Formula; Space group; System; Theory; Remark; Result
C(0001) (graphite); -; one impact of a neutral 14 eV Ar atom, θi = 45° from the normal, impact parameters b1 = 1.90 Å and b2 = 0.92 Å (both top-layer C), Ts = 0 K, depth = 0 at the topmost host atom, negative above; r2SCAN molecular dynamics; one trajectory, not a mean; "gain in potential energy (at 1.3 fs) -0.03 eV; gain in potential energy (at 9.2 fs) 0.08 eV; gain in potential energy (at 17.2 fs) 0.68 eV; gain in potential energy (at 25.5 fs) 2.49 eV; gain in potential energy (at 35 fs) 4.65 eV; gain in potential energy (at 46.4 fs) 4.71 eV"
MoOCl4/a-SiO2 (dried surface, strained exposed Si, 1.4 free OH nm⁻²); -; coverage 0.69 per nm², reacted: its Mo on 1 O, its O on 1 Si, inserted into a surface bond, and in the surface 1 Si-O bond opened; ωB97M-V//r2SCAN+rVV10; "the same calculation in r2SCAN+rVV10 missed its lab check; one small patch, and a learned potential made the glass; the surface is metastable, as it has a lower form; other products may be lower"; reactive adsorption energy from the gas (negative if exothermic) -1.17 eV
low-density amorphous structure of InGaZnO4 at 5.53 grams per cubic centimetre; -; "O atom (bonded to 3 In and 1 Zn; 3.87 Å from the defect) at an O vacancy holding one H (charge +1; as H on metal; the missing O was bonded to 2 In and 1 Ga; nearest metals Ga at 2.0 Å, In at 2.1 Å, In at 2.7 Å, Ga at 3.0 Å and Zn at 3.3 Å)"; DFT (r2SCAN); "not checked against measurements; a learned potential made the glass; without the cell's charged background, about 0.2 eV higher per unit of positive charge; with the core hole its sign may differ"; "initial-state O 1s binding-energy shift (relative to its element's mean in the defect-free film) -0.48 eV; initial-state O 1s binding-energy shift (relative to the same atom without the defect) 0.02 eV"
the aqueous cleavage of the Si-C bond of Si(OSiH3)3-CH3 (a cluster model of a low-k organosilicate) by two HF; -; 3 further explicit waters, etchant at 1 mol/L, its parts already together, associative path; PBE0-D3(BJ)/SMD//B3LYP-D4; this method missed its lab check; "Gibbs energy barrier at 25 °C (largest rise from the reactants or any minimum reached first) 179.3 kJ/mol; log10 of the Eyring rate per bond in s⁻¹ (25 °C, 1 mol/L of preassociated etchant) -18.6"
Ag segregated at the Σ7 (321)[-111] symmetric tilt grain boundary in fcc Cu; -; solute coverage of one atom per 0.96 nm²; DFT (r2SCAN); not checked against measurements; free-surface segregation energy from a substitutional site in bulk Cu (negative if bound) (solute left where the cleavage finds it) -0.58 eV
amorphous InZnO_x (In/Zn = 2/1); -; "O atom (neighbours In at 2.19 Å (which has 6 O), Zn at 2.21 Å (4 O), In at 2.24 Å (5 O), In at 2.27 Å (6 O), In at 2.41 Å (4 O); 2.98 Å from the defect) at an O vacancy (charge +1; the missing O was bonded to 3 In and 1 Zn; nearest metals In at 1.8 Å, In at 2.2 Å, Zn at 2.2 Å, In at 2.8 Å and In at 3.6 Å)"; LAK on r2SCAN geometries; "not checked against measurements; a learned potential made the glass; it may ionize in a larger cell; this form is never the stable one in HSE06"; "isotropic ¹⁷O hyperfine coupling -73.0 MHz; principal ¹⁷O hyperfine value (smallest in size) -62.0 MHz; principal ¹⁷O hyperfine value (middle in size) -62.0 MHz; principal ¹⁷O hyperfine value (largest in size) -94.0 MHz"
gas-phase reaction La(OtBu)3 → La(OtBu)2 + OtBu; -; -; CCSD(T)//PBE0-D3(BJ); not checked against measurements; bond dissociation enthalpy at 298 K 457.1 kJ/mol
monoclinic Ni4Au2Si7; C2/m; r²SCAN geometry, b < c < a setting; LAK + Boltzmann transport with a constant mean free path; not checked against measurements; "transverse orbital magnetoresistance Δρ/ρ (averaged over three axes, with field times mean free path at 100 T nm) 1.6 %; transverse orbital magnetoresistance Δρ/ρ (averaged over three axes, with field times mean free path at 1000 T nm) 39 %; longitudinal orbital magnetoresistance Δρ/ρ (averaged over three axes, with field times mean free path at 100 T nm) 0.80 %; longitudinal orbital magnetoresistance Δρ/ρ (averaged over three axes, with field times mean free path at 1000 T nm) 17 %"
tetragonal WSi2; I4/mmm; off-center Cl on W's site; DFT (r2SCAN); -; "relaxation volume (225-site supercell) 9.3 Å³; distance from the defect atom to the nearest Si atom 2.07 Å; displacement of the Cl defect atom from the center of its site 0.89 Å; Bader charge of the Cl defect atom -1.06 e"
ionizing collision of an electron with a free ReO3F molecule producing ReO2F + O⁺ + 2e; -; -; r2SCAN-D4//ωB97X-D3(BJ); not checked against measurements; thermochemical threshold energy at 0 K 20.09 eV
amorphous WO3 with 4.1 OH per nm² (a model of tungsten's native oxide); -; "bis(ethylcyclopentadienyl)ruthenium adsorbed on a full inhibitor layer of butylphosphonic acid (bound by BuPO3H2 + OH* → PC4H10O3* + H2O; 1.4 per nm²), less one molecule per cell,, 1.46 nm² cell"; rev-vdW-DF2//r2SCAN+rVV10; "not checked against measurements; one patch of a glass that a learned potential made"; molecular adsorption energy (negative if bound) -1.19 eV
amorphous In-Ga-Zn oxide (In:Ga:Zn = 1:3:2); -; "O atom (bonded to 2 Ga and 1 Zn; 3.51 Å from the defect) at interstitial H (charge +1; as a hydroxyl; nearest metals Ga at 2.4 Å, Zn at 2.5 Å, Ga at 2.9 Å, In at 3.0 Å and In at 3.0 Å)"; LAK on r2SCAN geometries; "such values missed their lab check; a learned potential made the glass"; quadrupole coupling C_Q of ¹⁷O 5.00 MHz
ClF3 adsorbed on TiN(111), with a full layer of O in the places of the next N; -; coverage 1.08 per nm², intact; r2SCAN+rVV10; "an idealized termination; at best metastable, as a reacted form is lower in r2SCAN+rVV10"; "deformation energy of the surface 0.02 eV; deformation energy of the adsorbate 0.01 eV; interaction energy of the deformed adsorbate and surface -0.40 eV; nonlocal dispersion term of the adsorption energy -0.20 eV; zero-point energy change on adsorption 0.01 eV; highest harmonic wavenumber of the adsorbate 698 cm-1"
solid Co2(C8H12O)(CO)6 (C8H12O has SMILES C#CC1(O)CCCCC1); -; molecular crystal, space group P-1, 4 formula units per primitive cell; r2SCAN+rVV10//rev-vdW-DF2; the same calculation in rev-vdW-DF2 missed its lab check on differences between like compounds; "static sublimation energy (no vibrations) 126.1 kJ/mol; sublimation enthalpy at 298 K (estimated as the static energy minus 2RT) 121.1 kJ/mol"
180° domain wall on (010) in polar orthorhombic (Pca21) HfO2; -; with the tetragonal pattern kept and the polar layers in register; r2SCAN+rVV10; -; "mean bond length of Hf (inside a domain) 2.143 Å; mean bond length of Hf (at the wall) 2.160 Å; mean bond length of Hf (at the moving wall's transition state) 2.200 Å"
one lead atom on an unsupported 1H-phase NbS2 monolayer with one sulfur vacancy on the upper side; -; -; r2SCAN+rVV10 on rev-vdW-DF2 geometries; "not checked against measurements; noisy, as this method makes the sheet falsely magnetic"; "barrier to pass through the sheet from where it lands (from above) 5.54 eV; barrier to pass through the sheet from where it lands (from below) 5.51 eV"
Cu(111)/bcc Ta(110) CSL heterointerface containing Co; -; solute coverage 1 atom per 0.78 nm², 14:10 coincidence cell, 10.2° rotation, Ta strained 3.1% and -2.7%; DFT (r2SCAN); "not checked against measurements; an idealized interface, with no sites tried inside the Ta; the conductor would break within itself first"; free-surface segregation energy from a substitutional site in bulk Cu (negative if bound) (solute on the Cu fracture surface) 0.01 eV
SiCl2 adsorbate on the clean (110) surface of molybdenum; -; non-dissociative adsorption, θ = 0.89 nm⁻²; rev-vdW-DF2; at best metastable, as a reacted form is lower in r2SCAN+rVV10; shortest bond from adsorbate Si to surface Mo 2.43 Å
rock salt ZnO with Be on 25% of the cation sites; -; stress-free, one quasi-random Zn36Be12O48 cell; r2SCAN+rVV10; -; "effective coordination number of Zn 5.3; mean bond length of Zn 2.090 Å; effective coordination number of Be 3.2; mean bond length of Be 1.605 Å; effective coordination number of O 3.2; mean bond length of O 1.835 Å"
monoclinic ZrO2; -; C-for-Zr substitution, q = 0, C displaced into an interstitial–vacancy-like geometry, isotropic average; HSE06 (partly with r2SCAN force constants) + T-matrix and Boltzmann transport; "the same calculation in r2SCAN missed its lab check; the host's anharmonic force constants fit less well than usual"; "threshold defect concentration (lowering the lattice thermal conductivity at 300 K by 10%) 3e+19 cm⁻³; threshold defect concentration (lowering the lattice thermal conductivity at 300 K by 50%) 4.6e+20 cm⁻³"
the gas-phase reaction Se(OtBu)2 → Se(OtBu) + OtBu; -; -; r2SCAN-D4//PBE0-D3(BJ); not checked against measurements; bond dissociation enthalpy at 298 K 229.6 kJ/mol
the reaction SiCl2N(C(CH3)(NCH3))(CH3)* → Me-amd* + SiCl2* on Si-terminated CoSi2(111); -; Me-amd: N,N'-dimethylacetamidinate; harmonic transition-state theory on rev-vdW-DF2; this method missed its lab check on barriers; "log10 of the forward rate constant in s⁻¹ (200 °C) 4.6; log10 of the forward rate constant in s⁻¹ (300 °C) 6.0; log10 of the forward rate constant in s⁻¹ (400 °C) 6.9; log10 of the backward rate constant in s⁻¹ (300 °C, per site at unit coverages) 8.3"
hexagonal Pd2Si; P-62m; Si monovacancy, Wyckoff multiplicity 1, site symmetry -62m; RPBE + dilute-defect thermodynamics; "the same calculation in r2SCAN missed its lab check on diffusion in compounds; the crystal distorts easily, so it may depend on the cell"; "effective (Arrhenius) formation energy at 300 °C (stoichiometric crystal) 1.72 eV; effective (Arrhenius) formation energy at 300 °C (0.2 at.% excess Pd) 0.76 eV; effective (Arrhenius) formation energy at 300 °C (0.2 at.% excess Si) 2.27 eV"
beta-Ga2O3; -; interstitial Mg atom, in the lowest-lying minimum on its diffusion path; hybrid DFT (HSE06); "a rival form or path lies close; not checked against measurements"; "lowest principal value of the elastic dipole (positive if it expands the crystal) (charge +2, Fermi level at the valence band top) 13.2 eV; middle principal value of the elastic dipole (positive if it expands the crystal) (charge +2, Fermi level at the valence band top) 19.2 eV; highest principal value of the elastic dipole (positive if it expands the crystal) (charge +2, Fermi level at the valence band top) 21.0 eV"
GaAs; F-43m; ordered alloy with Y on 1 of 8 Ga sites, neutral Ga7YAs8 supercell, space group F-43m, uniaxial tension along [111], all other stress components relaxed; DFT-PBEsol; -; "true tensile stress (at 13.2% tensile strain) 8.31 GPa; true tensile stress (at 13.8% tensile strain) 8.24 GPa; true tensile stress (at 14.4% tensile strain) 8.09 GPa; true tensile stress (at 15% tensile strain) 7.73 GPa"
gas-phase reaction Mg(acac)2 → Mg(acac) + acac; -; acac: acetylacetonato; PBE0-D3(BJ); -; "Mg-O distance to the leaving ligand in the reactant 1.942 Å; total Wiberg-Mayer bond order to the leaving ligand 0.32; Bader charge on the leaving ligand in the reactant -0.88 e; electronic dissociation energy to unrelaxed fragments 575 kJ/mol"
body-centered cubic Nb; -; substitutional Sb dopant; RPBE; the same calculation in PBEsol missed its lab check; "relaxation volume 2.6 Å³; slope of the formation energy with tensile biaxial strain in the (110) plane -14 meV/%; slope of the formation energy with tensile strain under uniaxial stress along [100] -8 meV/%"
conversion of [Sn(H2O)5]²⁺ to [SnCl(H2O)3]⁺ in water by uptake of one Cl⁻ ion and loss of 2 H2O; -; -; r2SCAN-D4/SMD//B3LYP-D4 with no outer waters; "the same calculation in ωB97M-V/SMD missed its lab check; the method's mean absolute error on like measurements is 8.8 log units"; log10 of the binding constant at 25 °C 13.5
CCC adsorbate on Al3Ta(110), Al-terminated; -; -; optB88-vdW//rev-vdW-DF2; the same calculation in rev-vdW-DF2 missed its lab check; formation energy (against CH4(g) and H2(g)) 4.28 eV
Re2N; P63/mmc; r2SCAN structure; HSE06 + Boltzmann transport with a constant mean free path; the same calculation in r2SCAN missed its lab check; "ordinary weak-field Hall coefficient at 295 K (negative if electron-like) (field along a) -1.95 ×10⁻¹⁰ m³/C; ordinary weak-field Hall coefficient at 295 K (negative if electron-like) (field along c) -2.21 ×10⁻¹⁰ m³/C; ordinary weak-field Hall coefficient at 295 K (negative if electron-like) (averaged over directions) -2.04 ×10⁻¹⁰ m³/C"
sinoite (Si2N2O); -; pair made of a P-for-Si substitution and an interstitial H atom, defect charge of 0; DFT (r2SCAN); such values missed their lab check; "initial-state Si 2p binding-energy shift from the perfect crystal (one atom 3.7 Å from the defect's centre, the lower in value of 2 sorts there) -0.11 eV; initial-state Si 2p binding-energy shift from the perfect crystal (one atom 3.7 Å from the defect's centre, the higher in value of 2 sorts there) 0.05 eV; initial-state N 1s binding-energy shift from the perfect crystal (one atom 4.1 Å from the defect's centre) -0.20 eV; initial-state N 1s binding-energy shift from the perfect crystal (one atom 4.2 Å from the defect's centre) -0.13 eV"
two-atom system of uncharged Ca and V in free space; -; lowest-energy state found, ratio of the interatomic potential to the unscreened nuclear repulsion; scalar-relativistic r2SCAN; "not checked against measurements; r2SCAN's free V atom has a configuration that isn't the lowest in CCSD(T)"; "screening function (1.4 Å apart) 0.00275; screening function (1.5 Å apart) 0.00184; screening function (1.6 Å apart) 0.00119; screening function (1.8 Å apart) 0.000451; screening function (2 Å apart) 7.59e-05; screening function (2.2 Å apart) -0.000139"